* Sr<sub>2</sub>Pt<sub>4</sub>In<sub>3</sub>Sb (P-4m2): r2SCAN meta-GGA imaginary dielectric function ε<sub>2</sub> (interband only) at 0.5 eV 76, imaginary dielectric function ε<sub>2</sub> (interband only) at 0.75 eV 39, imaginary dielectric function ε<sub>2</sub> (interband only) at 1 eV 32, imaginary dielectric function ε<sub>2</sub> (interband only) at 1.25 eV 35, imaginary dielectric function ε<sub>2</sub> (interband only) at 1.5 eV 32, imaginary dielectric function ε<sub>2</sub> (interband only) at 2 eV 13
* Sc<sub>3</sub>Ni<sub>4</sub>Sn<sub>2</sub>Si<sub>2</sub> (Immm): r2SCAN meta-GGA imaginary dielectric function ε<sub>2</sub> (interband only) at 0.5 eV 36, imaginary dielectric function ε<sub>2</sub> (interband only) at 0.75 eV 19, imaginary dielectric function ε<sub>2</sub> (interband only) at 1 eV 23, imaginary dielectric function ε<sub>2</sub> (interband only) at 1.25 eV 22, imaginary dielectric function ε<sub>2</sub> (interband only) at 1.5 eV 22, imaginary dielectric function ε<sub>2</sub> (interband only) at 2 eV 20
* In2BiSe (I41/amd): r2SCAN+rVV10 imaginary dielectric function ε<sub>2</sub> (interband only) at 0.5 eV 32, imaginary dielectric function ε<sub>2</sub> (interband only) at 0.75 eV 13, imaginary dielectric function ε<sub>2</sub> (interband only) at 1 eV 23, imaginary dielectric function ε<sub>2</sub> (interband only) at 1.25 eV 21, imaginary dielectric function ε<sub>2</sub> (interband only) at 1.5 eV 22, imaginary dielectric function ε<sub>2</sub> (interband only) at 2 eV 24
* Sc<sub>5</sub>AuGa<sub>2</sub> (I4/mcm): r2SCAN meta-GGA imaginary dielectric function ε<sub>2</sub> (interband only) at 0.5 eV 69, imaginary dielectric function ε<sub>2</sub> (interband only) at 0.75 eV 57, imaginary dielectric function ε<sub>2</sub> (interband only) at 1 eV 41, imaginary dielectric function ε<sub>2</sub> (interband only) at 1.25 eV 30, imaginary dielectric function ε<sub>2</sub> (interband only) at 1.5 eV 24, imaginary dielectric function ε<sub>2</sub> (interband only) at 2 eV 11
* Y<sub>2</sub>PdGe<sub>3</sub> (P6/mmm): r2SCAN meta-GGA imaginary dielectric function ε<sub>2</sub> (interband only) at 3 eV 16, imaginary dielectric function ε<sub>2</sub> (interband only) at 5 eV 7.8
* SrAu<sub>3</sub>Ga (P6<sub>3</sub>/mmc): r2SCAN meta-GGA imaginary dielectric function ε<sub>2</sub> (interband only) at 3 eV 7.6, imaginary dielectric function ε<sub>2</sub> (interband only) at 5 eV 4.4
* La<sub>3</sub>Zn<sub>2</sub>Ge<sub>4</sub> (C2/m): r2SCAN meta-GGA imaginary dielectric function ε<sub>2</sub> (interband only) at 3 eV 19, imaginary dielectric function ε<sub>2</sub> (interband only) at 5 eV 8.4
* NaAgCl<sub>5</sub> (C2/c): r2SCAN+rVV10 imaginary dielectric function ε<sub>2</sub> (interband only) at 3 eV 0.99, imaginary dielectric function ε<sub>2</sub> (interband only) at 5 eV 0.76
* MoCrPt<sub>6</sub> (P4/mmm): r2SCAN meta-GGA imaginary dielectric function ε<sub>2</sub> (interband only) at 0.5 eV 96, imaginary dielectric function ε<sub>2</sub> (interband only) at 0.75 eV 114, imaginary dielectric function ε<sub>2</sub> (interband only) at 1 eV 67, imaginary dielectric function ε<sub>2</sub> (interband only) at 1.25 eV 47, imaginary dielectric function ε<sub>2</sub> (interband only) at 1.5 eV 38, imaginary dielectric function ε<sub>2</sub> (interband only) at 2 eV 30
* La<sub>2</sub>AgSn (P4/mmm): r2SCAN meta-GGA imaginary dielectric function ε<sub>2</sub> (interband only) at 3 eV 11, imaginary dielectric function ε<sub>2</sub> (interband only) at 5 eV 7.5
* LaCeRu<sub>2</sub>Sn<sub>2</sub> (Cm): r2SCAN meta-GGA imaginary dielectric function ε<sub>2</sub> (interband only) at 3 eV 14, imaginary dielectric function ε<sub>2</sub> (interband only) at 5 eV 10
* TiTaAl (Pnma): r2SCAN meta-GGA imaginary dielectric function ε<sub>2</sub> (interband only) at 3 eV 20, imaginary dielectric function ε<sub>2</sub> (interband only) at 5 eV 8.3